First-principles data

[DFT (r2SCAN)] one additional Ca atom in an amorphous borosilicate network with four B atoms per 15 Si atoms, q = 0, ensemble mean over amorphous models, lowest-energy site in each (remark: this method missed its lab check; the glass is a bond-switching model): nearest-neighbour distance from Ca = 2.10 Å